* RuO4 (space group C2/c), at p = 2 GPa: PET-OMat-S+D3(BJ) (machine-learned potential) volume 14.1 Å³/atom
* TiMoN2 (space group P4/mmm): DFT (PBEsol) volume 9.6 Å³/atom
* Sr2NiOsO6 (space group P4/mmm): PET-OMat-S (machine-learned potential) volume 12.7 Å³/atom
* PbSn2Se3 (space group P-3m1), ε_[0001] = -3%, uniaxial: DFT (PBEsol) volume 26.7 Å³/atom